DFT results

At the DFT (r2SCAN) level, a (110) slab of Cu₂InAlS₄ (copper indium aluminum sulfide) (space group I4̄, No. 82) (outermost layer CuInS₂, subsurface S, from the bulk band edges) shows a valence band maximum below the vacuum level of 5.35 eV.
According to hybrid DFT (HSE06), a (102) slab of Bi₂OSe₂ (space group P4/nmm, No. 129) (outermost layer Bi, subsurface Bi and O, from the bulk band edges) has a valence band maximum below the vacuum level of 4.43 eV.
According to hybrid DFT (HSE06), a (011) slab of Y₂WO₆ (yttrium tungsten oxide) (space group P2₁2₁2₁, No. 19) (outermost layer half a plane of O, subsurface half a plane of O and WO, from the bulk band edges) has a valence band maximum below the vacuum level of 8.54 eV.
According to hybrid DFT (HSE06), the (100) surface of Ba4In2Te2S5 (space group P4/mbm) (ending in Ba (out of BaS2) over Te, 2 S (out of BaS2) and Ba2In2S, from the bulk band edges) has a valence band maximum below the vacuum level of 4.06 eV.
According to hybrid DFT (HSE06), the (100) surface of LiAlSi (space group F-43m) (ending in Si over LiAl, from the bulk band edges) has a valence band maximum below the vacuum level of 5.02 eV.
According to hybrid DFT (HSE06), a (101̄0) slab of 1:2 ordered perovskite Nb₂MgBa₃O₉ (outermost layer half a plane of BaMgO, subsurface 2 O, from the bulk band edges) has a valence band maximum below the vacuum level of 5.60 eV.
According to hybrid DFT (HSE06), a (100) slab of LaTiF₇ (lanthanum titanium fluoride) (space group P2₁/c, No. 14) (outermost layer F, subsurface TiF₄, from the bulk band edges) has a valence band maximum below the vacuum level of 11.33 eV.
At the DFT (r2SCAN) level, a (011̄5) slab of AuInO₂ (gold indium oxide) (space group R3̄m, No. 166) (outermost layer half a plane of Au, subsurface O, from the bulk band edges) shows a valence band maximum below the vacuum level of 5.02 eV.